First-principles data

compound, symmetry, case, functional, remark, result
Ca2Pt2Pd2P3, I-4m2, -, GGA-PBEsol, -, density of states N(E) averaged over approximately EF ± 0.2 eV 0.415 states/eV per atom; polycrystalline shear modulus in the Voigt-Reuss-Hill approximation 41.68 GPa; Young's modulus E in the Hill approximation 113.1 GPa; C11 190.9 GPa; C12 91.02 GPa; C13 102.0 GPa
tetragonal Pd2Ca3, P4/mbm, "(100) surface, 15.4 Å film", vdW-DF-C09, doubtful, density of states N(E) averaged over approximately EF ± 0.2 eV 0.430 states/eV per atom
monoclinic MnSn2Te4, C2/m, -, GGA-PBEsol, -, density of states N(E) averaged over approximately EF ± 0.2 eV 0.415 states/eV per atom; spin polarization near the Fermi level 25.27 %; maximum site-projected spin moment 3.638 μB
tetragonal Al5Ni2Pt2Ru, P4mm, "(110) surface, 8.5 Å film", HSEsol+SOC, -, density of states N(E) averaged over approximately EF ± 0.2 eV 0.329 states/eV per atom
hexagonal GaCuU, P6_3/mmc, "(10-10) surface, 4.0 Å film", r2SCAN meta-GGA, -, density of states N(E) averaged over approximately EF ± 0.2 eV 0.990 states/eV per atom; spin polarization near the Fermi level 28.17 %; maximum site-projected spin moment 2.974 μB
orthorhombic Ti3Sc, Pmmn, "(001) surface, 20.9 Å film", GAM, -, density of states N(E) averaged over approximately EF ± 0.2 eV 1.349 states/eV per atom
tetragonal ZnCa4Ba, P4/mmm, "(110) surface, 10.8 Å film", GGA-PBEsol, doubtful, density of states N(E) averaged over approximately EF ± 0.2 eV 1.289 states/eV per atom
tetragonal ZrScSe, P4/nmm, "(101) surface, 10.4 Å film", GGA-PBEsol, -, density of states N(E) averaged over approximately EF ± 0.2 eV 1.011 states/eV per atom
ZnTi2Zr3, -, "slab model of the (110) surface, about 9 Å thick, with V for the outermost Ti", HSE12s, -, density of states N(E) averaged over approximately EF ± 0.2 eV 0.852 states/eV per atom
rhombohedral SnAsTe3, R3m, "isolated sheet, 1 layer", vdW-DF2, -, density of states N(E) averaged over approximately EF ± 0.2 eV 0.528 states/eV per atom
ZrAgAl, -, "(001) film, about 11 Å thick (on the ordered crystal's own axes)", r2SCAN meta-GGA, -, density of states N(E) averaged over approximately EF ± 0.2 eV 0.626 states/eV per atom
IrCo2AgAl4, R-3m, "(11-20) surface, 6.3 Å film", r2SCAN meta-GGA, doubtful, density of states N(E) averaged over approximately EF ± 0.2 eV 0.596 states/eV per atom
Al2NiIr2Ru3, -, "slab model of the (110) surface, about 8 Å thick (on the ordered crystal's own axes), with Ga for the outermost Al", HSE06 hybrid DFT, -, density of states N(E) averaged over approximately EF ± 0.2 eV 0.736 states/eV per atom
tetragonal Ir4Cr, I4/m, -, HSE06 hybrid DFT, -, density of states N(E) averaged over approximately EF ± 0.2 eV 0.700 states/eV per atom
orthorhombic Ga3NiMg2, Cmcm, "(010) surface, 4.2 Å film", vdW-DF2, doubtful, density of states N(E) averaged over approximately EF ± 0.2 eV 0.547 states/eV per atom
monoclinic Ni5Co, P2/m, "(001) surface, 6.0 Å film", GGA-PBEsol, -, density of states N(E) averaged over approximately EF ± 0.2 eV 1.516 states/eV per atom; spin polarization near the Fermi level -79.93 %; maximum site-projected spin moment 1.773 μB